compound & symmetry & observed & method & ΔH$_f$ [eV/atom] \\
\hline
CoSbOF$_5$ & P2/c, monoclinic & - & r2SCAN+U & -2.28 \\
KAg4AsO4 & F-43m & - & r2SCAN & -0.81 \\
SnGeTe$_2$ & Pmn2$_1$, orthorhombic & - & rev-vdW-DF2 & -0.16 \\
NaNb$_6$O$_{15}$F & Amm2, orthorhombic & - & HSE06 & -2.71 \\
KPb$_3$Se$_4$ & Pm$\bar{3}$m, cubic & - & r2SCAN & -0.69 \\
LaHo3S6 & P21/m & - & r2SCAN & -2.46 \\
LaGeTe & P4/nmm, tetragonal & - & PBE & -0.95 \\
W3SbS4Br & P31m & - & PBE & -0.46 \\
Ce$_2$Co$_{15}$Ga$_2$ & R$\bar{3}$m, rhombohedral & - & r2SCAN & -0.07 \\
Co$_2$IrH$_5$ & P1, triclinic & - & r2SCAN & 0.20 \\
LiFeF$_4$ & Cmmm, orthorhombic & - & PBE0 & -2.80 \\
Mn2GeO4 & I-42d & - & r2SCAN+U & -2.00 \\
NiCrVO5 & C2/c & - & r2SCAN & -2.15 \\
RbAuSeS & Pmc2$_1$, orthorhombic & - & r2SCAN+rVV10 & -0.69 \\
Li4WO5 & P-1 & - & PBE & -2.22 \\
K$_2$Ti$_5$O$_8$N$_2$ & C2/m, monoclinic & - & r2SCAN+rVV10 & -2.75 \\
Cs$_2$CuSb & Cmcm, orthorhombic & - & HSE06 & -0.40 \\
Cs$_2$ZrBiAs & C2/m, monoclinic & - & r2SCAN & -0.73 \\
CsPbBi & Pc, monoclinic & - & r2SCAN & -0.42 \\
Cu$_2$Se (copper(I) selenide) & P4$_3$2$_1$2, tetragonal & Cu2Se (α): formation enthalpy -59.3 kJ/mol (298 K) & HSE06 & -0.22 \\
ThUN$_2$ & R$\bar{3}$m, rhombohedral & - & r2SCAN & -1.61 \\
Rb2KCdCl5 & Pmm2 & - & r2SCAN+rVV10 & -1.99 \\
fluorite-type ScH2 & Fm-3m & formation enthalpy -48 kcal/mol (from dissociation pressures) & PBE & -0.67 \\
YBO3 & P212121 & - & r2SCAN & -3.29 \\
KMg2Cd2P3 & R-3m & - & r2SCAN+rVV10 & -0.52 \\
CaCu$_2$Ga & R$\bar{3}$m, rhombohedral & - & PBEsol & -0.27 \\
Y$_2$ScAs$_2$ & P4/mbm, tetragonal & - & r2SCAN & -1.37 \\
MgRhH & P4/mmm & - & r2SCAN & -0.46 \\
Na$_7$Bi$_3$O$_{10}$ & C2/m, monoclinic & - & r2SCAN+D3 & -1.54 \\
CsZnAlSb$_2$ & I$\bar{4}$m2, tetragonal & - & r2SCAN & -0.43 \\
BaCr$_2$F$_7$ & C2, monoclinic & - & r2SCAN & -3.35 \\
CsPO2F2 & Imma & - & HSE06 & -2.62 \\